Simulation summary

Calculations on YbSnF6 (R-3) with r2SCAN yield a resistivity times mean free path along worst axis of 114 ×10⁻¹⁶ Ω m². With r2SCAN, we obtain for P6 Si4 Sr3 (P21/m) a mean Bader basin volume (Sr) of 19.5 Å³, a mean Bader basin volume (Si) of 11.6 Å³ and a mean Bader basin volume (P) of 31.5 Å³. With r2SCAN, we obtain for intermetallic Sc6Zn2Al (Immm) a states at the Fermi level of 0.89 per eV per atom. With r2SCAN+rVV10, we obtain for C22H13F (P21) a hole mass (along b) of 3.0 m_e and a hole mass (at 4° from a) of 22 m_e. With r2SCAN, we obtain for barium rhodium germanide (BaRh6Ge4) (P-6m2) an elastic constant (C11) of 261 GPa, an elastic constant (C12) of 111 GPa, an elastic constant (C13) of 133 GPa, an elastic constant (C33) of 245 GPa and an elastic constant (C44) of 85.9 GPa. With r2SCAN, we obtain for barium indium iridium oxide (Ba2InIrO6) (C2/m) a net moment of 0.20 μB per atom. Calculations on Hf2MoGa5 (I4/mmm) with r2SCAN yield a wavelength (dip in reflectance) of 410 nm and a reflectance (dip in reflectance) of 51 %. With r2SCAN+U, we obtain for Co(PO4)(OH) (P-1) a hole mass (at 19° from the normal to the ac plane) of 3.1 m_e, a hole mass (at 28° from [1−11]) of 4.1 m_e and a hole mass (at 17° from [10−1]) of 23 m_e.